Q: What does DFT-r2SCAN give for HgPb₃S₄ in P-43m, No. 215 (remark: doubtful: the gap is so narrow that the bands may be inverted)?
A: The electron effective mass is 0.25 electron masses.

Q: What does DFT-r2SCAN give for GaNOZn in Pca2₁, No. 29?
A: The electron effective mass is 0.18 electron masses.

Q: What does DFT-r2SCAN give for Mg2Hg3SeSTe3 in C2221 (on the lattice of Mg2Cd3SeSTe3)?
A: The electron effective mass is 0.09 electron masses.

Task: estimate the DFT-HSE06 result for Cl₂HNa in Pnnm, No. 58 (+4.5% uniaxial strain along [010]).
Answer: electron effective mass 0.43 electron masses

Task: estimate the DFT-r2SCAN result for Ge₅SeSnTe₅ in Cm, No. 8 (+3% uniaxial strain along [001]) (remark: doubtful: the cells may differ in a second way, such as a distortion that only some of them made, so their differences needn't come from the stated change).
Answer: electron effective mass 0.20 electron masses

Q: What does r2SCAN+D3(BJ) give for Xe in Im-3m (at 2 GPa)?
A: The electron effective mass is 0.33 electron masses.

Q: What does DFT-r2SCAN give for Mg₂N₄SnZr in P2/m, No. 10?
A: The electron effective mass is 0.47 electron masses.

Q: What does DFT-r2SCAN give for MoO₆Sr₃ in P2₁/c, No. 14 (+1% biaxial strain in the (100) plane)?
A: The electron effective mass is 1.07 electron masses.